Simulation summary

Crystal, Space group, Case, Theory, Result
InAlB2P4, P3m1, -4.5% biaxial strain in the (0001) plane, SCAN+rVV10, density of states within about 0.2 eV of the Fermi energy 0.238 states/eV per atom; strain energy per atom 48.50 meV atom⁻¹; average in-plane stress (σxx + σyy)/2 (tensile > 0) -10.46 GPa
Hf3AuN (hafnium gold nitride), Pm-3m, "ε_biax = +2% in the (110) plane, all other strains zero", rev-vdW-DF2, density of states within about 0.2 eV of the Fermi energy 0.550 states/eV per atom
intermetallic LaCoIr, Imma, at a pressure of 20 GPa, r2SCAN+SOC, density of states within about 0.2 eV of the Fermi energy 0.781 states/eV per atom
intermetallic CaCoNiGa2, P42/mmc, -, HSE06, density of states within about 0.2 eV of the Fermi energy 0.389 states/eV per atom
intermetallic Ag3CuAl6, P3m1, -, PBEsol, density of states within about 0.2 eV of the Fermi energy 0.297 states/eV per atom
Hf2Sn2C3O, R-3m, at a pressure of 15 GPa, TM, density of states within about 0.2 eV of the Fermi energy 0.298 states/eV per atom
intermetallic Au2MgZn, P4/mmm, fixed Au2AgZn cell, GAM, density of states within about 0.2 eV of the Fermi energy 0.268 states/eV per atom; average electron speed at the Fermi level 10.62 10⁵ m/s
intermetallic ZnPd3, P63/mmc, -, r²SCAN, density of states within about 0.2 eV of the Fermi energy 0.956 states/eV per atom; elastic constant C11 181.5 GPa; elastic constant C12 191.2 GPa; elastic constant C13 128.2 GPa; elastic constant C33 258.5 GPa; elastic constant C44 18.41 GPa